With HSE, we obtain for fluorine at the oxygen position complexed with a hydrogen interstitial in monoclinic ZrO2 (lowest-energy configuration for each charge state) (remark: the pair may not be bound; not checked against measurements) a trap level E_t − E_v (2+/0) of 3.79 eV, a pressure coefficient of the (+2/0) transition level relative to the valence band maximum of -1 meV/GPa and a ∂(E_CBM − ε(+2/0))/∂P of -3 meV/GPa.